DFT results

compound	symmetry	system	method	remark	result	observed
InGaS2	Pmn21, #31	uniaxial strain ε = -2.4% along [010]	PET-OMat-S (machine-learned potential)	doubtful: it relaxed to a cell whose proportions differ from the given one's by over 8%	strain-induced change in total energy 1.847 meV/atom; longitudinal stress in uniaxial tension (+) or compression (−) -0.891 GPa	-
ZrRhCoAl	F-43m, #216	-	PBEsol+SOC	not the ground state	average DOS within approximately ±0.2 eV of the Fermi level 0.548 states/eV per atom; maximum local spin moment 0.759 μ_B; maximum on-site orbital magnetic moment (absolute value) 0.027 μ_B	-
Zn4IrCu	I4/mmm, #139	-	hybrid DFT (HSE06)	-	lowest ω_opt(Γ) (< 0 if imaginary) 44.57 cm⁻¹	-
Y3AuZn2	P4/mmm, #123	-	DFT (r2SCAN)	-	product of resistivity and electron mean free path along the c direction 19.00 10⁻¹⁶ Ω m²	-
ScCuOS	P4/nmm, #129	-	DFT (PBEsol)	-	electron effective mass 0.41 m_e	-
Mg2BiSbO6	R-3, #148	-	HISS	-	calculated minimum vertical band gap 5.152 eV; hole conductivity effective mass (directional harmonic mean) 1.915 m_e; isotropic shear modulus μ (Hill approximation) 90.37 GPa; Young's modulus E in the Hill approximation 229.8 GPa; C11 299.0 GPa; C12 112.0 GPa	-
Sc6Sn2C	Fm-3m	-	DFT (LDA)	-	heat of formation -0.71 eV per atom	-
Ga6N5As	P31m, #157	-	GFN1-xTB (tight binding)	-	lowest ω_opt(Γ) (< 0 if imaginary) 84.22 cm⁻¹	-
TiPt2Se4Te2	P-3m1, #164	+2% strain along the [11-20] axis, no transverse cell relaxation	r²SCAN+D3(BJ)	-	average DOS within approximately ±0.2 eV of the Fermi level 0.300 states/eV per atom; spin polarisation near the Fermi level 65.73 %; maximum local spin moment 0.275 μ_B; strain-induced change in total energy 3.871 meV/atom; longitudinal stress in uniaxial tension (+) or compression (−) 2.666 GPa	-
KCa2InCl6	R3, #146	-	DFT (r2SCAN)	-	lowest ω_opt(Γ) (< 0 if imaginary) 41.05 cm⁻¹; ε∞ (isotropic average) 2.898; n∞ (orientational average) 1.702; ne − no -0.020	-
AgCuF6	P312, #149	-	hybrid DFT (HSE06)	-	lowest ω_opt(Γ) (< 0 if imaginary) 144.2 cm⁻¹	-
CuGa5Te8	P-42m, #111	-	TM	-	calculated Eg 0.51 eV	-
2H-aluminium nitride	-	uniaxial strain ε = +1% along [0001]	hybrid DFT (HSE06)	-	calculated minimum vertical band gap 5.627 eV	unstrained AlN (2H, P63mc): band gap 6.2 eV (direct)
TaNi2As2	P-3m1, #164	cell parameters taken from HfNi2As2	PBEsol+DMFT	-	largest paramagnetic-state d-shell local moment at long times 0.044 μ_B; largest unscreened (instantaneous) d-shell local moment 0.982 μ_B; quasiparticle mass enhancement 1.177	-
Ir (iridium)	R-3m, #166	-	DFT (PBEsol)	without LO-TO splitting	ω_max(Γ) 194 cm⁻¹	-
TiCu2	Fd-3m	-	hybrid DFT (HSE06)	doubtful: it includes the strain energy of another functional's geometry	heat of formation -0.04 eV per atom	-